With r2SCAN+D3(BJ), we obtain for Al substituting for Hf (Al_Hf) (site 1 of 2) in HfSeS (P3m1) (on 1 of 8 sublattice sites) a substitution energy of 3.26 eV. With LDA, we obtain for Bi substituting for Sn (Bi_Sn) in SnGe₂ (P3̄m1) (on 1 of 8 sublattice sites) (remark: doubtful: it includes the strain energy of another functional's geometry) a substitution energy of 0.63 eV. Calculations on Zr substituting for Ti in Ti2HfCN2 (P-3m1) (1 in 8) with WC (remark: doubtful: it includes the strain energy of another functional's geometry) yield a substitution energy of 0.26 eV. With PBE, we obtain for P substituting for S (P_S) (site 1 of 4) in Zn₃Cd₃S₄Se₂ (P3m1) (on 1 of 12 sublattice sites) a substitution energy of 2.24 eV. Calculations on As substituting for Ge (site 1 of 5) in Si6CGe5 (P3m1) (1 in 15) with PET-OMat-S (machine-learned potential) yield a substitution energy of 0.17 eV. Calculations on Fe substituting for Mo (Fe_Mo) in MoWS₂Se₂ (P3m1) (on 1 of 4 sublattice sites) with LDA (remark: doubtful: it includes the strain energy of another functional's geometry) yield a substitution energy of 2.53 eV. With LDA, we obtain for Ge substituting for As (Ge_As) in BeLiAs (P4/nmm) (on 1 of 8 sublattice sites) (remark: doubtful: it includes the strain energy of another functional's geometry) a substitution energy of 1.27 eV. Calculations on Hf substituting for Nb (Hf_Nb) in NbYB₄ (Pmmm) (on 1 of 4 sublattice sites) with MACE-MPA-0 (machine-learned potential) yield a substitution energy of -0.71 eV.